Computed values

When the (0001) alpha-quartz beryllium difluoride surface (film 12.2 angstroms in thickness) is calculated with PW91, the ionization potential is 9.7 eV.